[r²SCAN+rVV10 with PBEsol's Born charges and ε∞] erbium-doped TiO2 anatase (2 Er in place of titanium and 1 vacant oxygen site in 12 formula units), lowest arrangement found, stress-free, space group P1, the ideal anatase cell's axes a ≤ b, single domain at 0 K and fixed strain (remark: this method missed its lab check; the cell is polar, so this may be a frozen ferroelectric's response): a-axis large-signal dielectric constant κ for a ±1 MV/cm field swing = 53.7, induced polarization along the a axis at 1 MV/cm for the stiffer field polarity = 3.80 μC/cm2, a-axis stored energy density U at 1 MV/cm for the stiffer polarity = 1.83 J/cm³, field-induced polarization along a at 1 MV/cm (softer sense) = 5.52 μC/cm2, capacitive energy density at an a-axis electric field of 1 MV/cm with the softer polarity = 2.90 J/cm³
[PBEsol] anatase TiO2 with 1 Al for Ti and 1 F for O in 8 formula units, lowest arrangement found, stress-free, space group Cm, the ideal anatase cell's axes a ≤ b, single domain at 0 K and fixed strain (remark: the same calculation in r2SCAN+rVV10 missed its lab check): a-axis large-signal dielectric constant κ for a ±1 MV/cm field swing = 53.4, induced polarization along the a axis at 1 MV/cm for the stiffer field polarity = 4.64 μC/cm2, a-axis stored energy density U at 1 MV/cm for the stiffer polarity = 2.29 J/cm³, field-induced polarization along a at 1 MV/cm (softer sense) = 4.65 μC/cm2, capacitive energy density at an a-axis electric field of 1 MV/cm with the softer polarity = 2.29 J/cm³
[LDA] anatase TiO2 co-doped with 1 W on Ti and 2 N on O sites per 8 formula units, lowest arrangement found, stress-free, space group Cm, the ideal anatase cell's axes a ≤ b, single domain at 0 K and fixed strain (remark: the same calculation in r2SCAN+rVV10 missed its lab check): effective k value along b over ±1 MV/cm = 54.2, induced polarization ΔPb at 1 MV/cm (E ∥ b, polarity with the weaker response) = 4.51 μC/cm2, volumetric capacitive energy density at 1 MV cm⁻¹ along b, for the field sign giving the smaller induced polarization = 2.22 J/cm³, field-induced polarization at 1 MV/cm along b in the softer sense = 4.92 μC/cm2, stored energy density at 1 MV/cm along the b axis for the softer field polarity = 2.49 J/cm³
[PBEsol] a (111) superlattice of perovskite SrTiO3 and SrHfO3, 1 and 1 cation planes in turn, stress-free, space group P21/c, pseudocubic axes a ≤ b ≤ c, single domain at 0 K and fixed strain (remark: the same calculation in r2SCAN+rVV10 missed its lab check; omits the quantum motion that keeps real SrTiO3 non-polar): relative permittivity perpendicular to the layers, evaluated between ±1 MV/cm = 54.8, induced dipole moment per unit volume perpendicular to the layers at 1 MV/cm = 4.76 μC/cm2, stored energy density ∫E dP from 0 to 1 MV/cm normal to the layers = 2.37 J/cm³